Calculated properties

According to HSE06, TiMoIrO₉ [P4mm] (remark: doubtful: the cell isn't fully relaxed) has a net magnetic moment μ of 0.0 μ_B/atom.
According to evGW0@r2SCAN, Sr₂Ta₂O₇ [C2/m] has a computed direct band gap of 6.824 eV. In experiments on Sr2Ta2O7 (Cmcm), the band gap is 4.6 eV (powder).